Simulation summary

ordered Ga0.2Al0.8P0.4As0.6 (I-4m2, #119) | PET-MAD-S 1.6 (machine-learned potential) | bulk modulus: 72 GPa
Cs3AlGa2Bi3H3 (R3) | SevenNet-l3i5 (machine-learned potential) | bulk modulus: 11 GPa
Y4NbN5 (I4, #79) | DFT (PBEsol) | bulk modulus: 168 GPa
SnHfSi2O7 (C2, #5) | DFT (PBEsol) | bulk modulus: 122 GPa
BaLa2Co (P-3m1, #164) | DFT (PBEsol) | bulk modulus: 22 GPa
Ti2Co3Ir (Pmn21) | MACE-MPA-0 (machine-learned potential) (remark: doubtful: it relaxed to a cell whose proportions differ from the given one's by over 8%) | bulk modulus: 205 GPa
ZrS2Br2 (C2/m, #12) | SevenNet-0+D3(BJ) (machine-learned potential) | bulk modulus: 22 GPa
Sc2IrNi3 (R-3m, #166) | DFT (PBEsol) | bulk modulus: 180 GPa
Ti4Zr2CoRh5 (I4/mmm) | MACE-MPA-0 (machine-learned potential) | bulk modulus: 161 GPa
Pd4Cu5 (Immm, #71) | DFT (PBEsol) | bulk modulus: 184 GPa
ScTiHf2Pd12 (I4/mmm, #139) | SevenNet-0 (machine-learned potential) | bulk modulus: 160 GPa
GaSiGe2C3N (Pm, #6) | PET-OMAD-S (machine-learned potential) | bulk modulus: 186 GPa
ordered ZrSiTe0.5Se0.25S0.25 (I4mm, #107) | DFT (r2SCAN) | bulk modulus: 59 GPa
Sc5Ag4Al (P4/mmm) | DFT (PBEsol) | bulk modulus: 90 GPa
Ti4Co16Cu3Ni (P-43m) | EAM (force field) | bulk modulus: 153 GPa
TaPt4Zn3 (P4/mmm, #123) | DFT (PBEsol) | bulk modulus: 213 GPa
Ag2Au7Cu (Pm, #6) | PET-OMat-S (machine-learned potential) | bulk modulus: 122 GPa
Hf5ZrZn2O2 (Amm2) | MACE-MPA-0 (machine-learned potential) | bulk modulus: 163 GPa
Sc3Si5 (P-62m, #189) | PET-OMAD-S (machine-learned potential) | bulk modulus: 101 GPa
Zr4NbGa3 (I4/mcm, #140) | DFT (PBEsol) | bulk modulus: 129 GPa
Sr2PbSnO (P4/mmm, #123) | DFT (r2SCAN) | bulk modulus: 51 GPa
CdZn4Se2Te3 (Cm) | PET-OMAD-S (machine-learned potential) | bulk modulus: 51 GPa
SrGaTaO5 (C2/c) | DFT (PBEsol) | bulk modulus: 112 GPa
Ag3Cu7 (P4mm, #99) | DFT (PBEsol) | bulk modulus: 148 GPa
HfZrZn4 (Immm) | DFT (PBEsol) | bulk modulus: 120 GPa
GdGa3O6 (C2/m, #12) | SevenNet-0 (machine-learned potential) | bulk modulus: 120 GPa
Ti5Cu3 (Im-3m) | DFT (PBEsol) | bulk modulus: 136 GPa
LiGe2As3 (Imm2) | DFT (PBEsol) | bulk modulus: 47 GPa
lithium borocarbide (P-6m2, #187) | DFT (r2SCAN) | bulk modulus: 158 GPa
ordered Cs0.5Rb0.5Ag3Te2 (C2/m, #12) | hybrid DFT (HSE06) | bulk modulus: 9 GPa
Co3Pd (P63/mmc) | MACE-MPA-0 (machine-learned potential) | bulk modulus: 182 GPa
Sc6AlN7 (I4/mmm, #139) | DFT (PBEsol) | bulk modulus: 215 GPa